Simulation summary

formula, symmetry, functional, remark, E_f [eV atom⁻¹], measured
Mg4ZnGa, I422, DFT-PBEsol, -, -0.1, -
Mg2LaPtGa, I4mm, AM05, doubtful: it includes the strain energy of another functional's geometry, -0.6, -
TiMn2Ga, Fm-3m, DFT-PBEsol, doubtful, -0.3, -
BaZnMgTe3, Cmcm, DFT (r2SCAN), -, -1.0, -
Ni3ZnSi2, P6/mmm, MACE-MPA-0 (machine-learned potential), -, -0.4, -
Ca4MgS5, Immm, MS-PBEl, -, -2.0, -
LiCO3, R-3c, DFT (LDA), -, -1.6, -
SnGe3Si8, P3m1, DFT-PBEsol, -, 0.1, -
HfWS2Se2, C2/m, TM, doubtful: it includes the strain energy of another functional's geometry, -0.9, -
CGe6Si, P3m1, DFT (r2SCAN), -, 0.3, -
ZrTa3Ga2, Fmm2, PET-OMat-S (machine-learned potential), -, -0.2, -
Cs2LiRhF6, P-3m1, TM, -, -2.5, -
Cs2SeN2, R-3m, hybrid DFT (HSE06), -, -0.7, -
W4SeS3Te4, Cm, HSE06+D3(BJ), -, -0.5, -
TaSn, P6/mmm, WC, doubtful: it includes the strain energy of another functional's geometry, 0.0, -
MgScGa2, P4/mmm, MACE-MPA-0 (machine-learned potential), -, -0.5, -
CaHgZn2Te4, I-4, DFT (r2SCAN), -, -0.7, -
TiNbRu6, P4/mmm, DFT (LDA), doubtful: it includes the strain energy of another functional's geometry, -0.2, -
FrRbAg2TeSe, C2/m, PET-MAD-S 1.6+D3(BJ) (machine-learned potential), -, -0.7, -
Li2HgSiSe4, I-4, DFT (r2SCAN), -, -0.8, -
KCd2InSe2S2, Fmm2, DFT (r2SCAN), -, -0.9, -
Ga2Al2N3As, Pm, LAK, doubtful: it includes the strain energy of another functional's geometry, -0.7, -
SrCl2, Pnma, DFT (LDA), -, -2.9, "SrCl2 (Fm-3m): formation enthalpy -828.4 kJ/mol, or -2.862 eV/atom (298 K)"
Mg2PbSe4, I-42m, r2SCAN+SOC, -, -0.9, -